First-principles data

Crystal	Symmetry	Functional	Remark	Excess enthalpy over a mechanical mixture of Cm Sb₄As₂TeS₃ and Cm Sb₄P₂TeS₃ [meV/atom]
Sb4AsPTeS3	Cm	PET-OMAD-S (machine-learned potential)	doubtful: it includes the strain energy of another functional's geometry	5.798